[r2SCAN+rVV10] SrRhSb [#14], (100) facet, Sr-terminated, with Sb beneath: workfunction = 2.89 eV
[DD-RSH-CAM] Be5Te3Se2 [#119], Li on the Be site, site at 0 0 0, multiplicity 2, Wyckoff letter a: (0/-) acceptor level above the valence band = 0.11 eV, (0/-) acceptor level below the conduction band = 2.85 eV
[DFT-r2SCAN] TmNiGe2 [#63], (010) facet, Ge-terminated, with Tm beneath: surface formation energy = 1.55 J m⁻²
[r2SCAN+rVV10] yellow TlI, (111) facet, I-terminated, with Tl beneath, from the bulk band edges: E_vac − E_CBM = 3.35 eV [lab value: TlI (Cmcm): electron affinity 3 eV (p-type)]